First-principles data

According to r²SCAN, AgTlO2 (R-3m) (+3.6% biaxial strain in the (11-20) plane, other dimensions held) has a mean nearest-neighbour distance of 2.184 Å, a minimum first-shell coordination distance d_min of Ag of 2.140 Å and a largest Ag–ligand distance in the first coordination shell of 2.140 Å. At the r2SCAN+D3(BJ) level, BiIn2Te6Y (Cm) (in the BiIn2SbTe6 lattice) shows a mean nearest-neighbour distance of 2.941 Å and an average nearest-neighbor distance at the 6-coordinate Y site of 3.072 Å. At the r²SCAN level, SSc3 (Cmcm) (+3% [010] uniaxial strain, lateral dimensions fixed) shows a mean nearest-neighbour distance of 2.685 Å, a minimum first-shell coordination distance d_min of Sc of 2.676 Å and a largest Sc–ligand distance in the first coordination shell of 2.809 Å. According to PBEsol, FeMn3Nb4 (Pmmm) (+1.6% (010) biaxial strain, out-of-plane dimension fixed) has a mean nearest-neighbour distance of 2.636 Å, a minimum first-shell coordination distance d_min of Mn of 2.636 Å and a largest Mn–ligand distance in the first coordination shell of 2.667 Å. According to r2SCAN+rVV10, NbSe2Te2W (P3m1) (+1% (0001) biaxial strain, out-of-plane dimension fixed) has a mean nearest-neighbour distance of 2.658 Å, a minimum first-shell coordination distance d_min of Te of 2.724 Å and a largest Te–ligand distance in the first coordination shell of 2.801 Å. At the r²SCAN level, MgSe4Sn2Sr (Cmmm) (+3% (100) biaxial strain, out-of-plane dimension fixed) shows a mean nearest-neighbour distance of 2.969 Å, a minimum first-shell coordination distance d_min of Sn of 3.029 Å and a largest Sn–ligand distance in the first coordination shell of 3.070 Å. According to HSE06, Ca2MoO5 (C2) (-2.25% biaxial strain in the (001) plane, other dimensions held) has a mean nearest-neighbour distance of 1.935 Å, a minimum first-shell coordination distance d_min of Ca of 2.247 Å and a largest Ca–ligand distance in the first coordination shell of 2.590 Å. At the HSE06 level, Ba2LaO6Ru (R-3) (+3% [0001] uniaxial strain, lateral dimensions fixed) shows a mean nearest-neighbour distance of 2.171 Å, a minimum first-shell coordination distance d_min of Ru of 1.961 Å and a largest Ru–ligand distance in the first coordination shell of 1.961 Å. At the HSE06 level, ordered Hg0.6Cd0.4S (R3m) (in the Hg3Zn2S5 lattice) shows a mean nearest-neighbour distance of 2.478 Å and an average nearest-neighbor distance at the 4-coordinate Cd site of 2.474 Å. According to PBEsol, Cu2Zn2F7 (C2/m) (on the lattice of Ag2Zn2F7) has a mean nearest-neighbour distance of 1.920 Å and an average nearest-neighbor distance at the 6-coordinate Cu site of 2.249 Å. According to r²SCAN, N5Ti4 (I4/m) (shear strain of +5.4% between the [110] and [001] directions) has a mean nearest-neighbour distance of 2.040 Å, a minimum first-shell coordination distance d_min of N of 2.039 Å and a largest N–ligand distance in the first coordination shell of 2.214 Å. According to r²SCAN, ordered FeTe0.5Se0.5S (Pm) (+3% (100) biaxial strain, out-of-plane dimension fixed) has a mean nearest-neighbour distance of 2.357 Å, a minimum first-shell coordination distance d_min of Se of 2.417 Å and a largest Se–ligand distance in the first coordination shell of 2.607 Å. According to rVV10, NiCO5 (P1) (spins 90° spiral) has a mean nearest-neighbour distance of 1.373 Å. According to r²SCAN, AsPZn (I212121) (in the CdAsP lattice) has a mean nearest-neighbour distance of 2.420 Å and an average nearest-neighbor distance at the 4-coordinate Zn site of 2.677 Å. According to r2SCAN+rVV10, HfV2Se6 (C2/m) (on the lattice of HfPt2Se6) has a mean nearest-neighbour distance of 2.526 Å and an average nearest-neighbor distance at the 6-coordinate V site of 2.549 Å. At the r²SCAN level, alpha-O4TeV (+1.5% (100) biaxial strain, out-of-plane dimension fixed) shows a mean nearest-neighbour distance of 1.843 Å, a minimum first-shell coordination distance d_min of V of 1.706 Å and a largest V–ligand distance in the first coordination shell of 2.104 Å.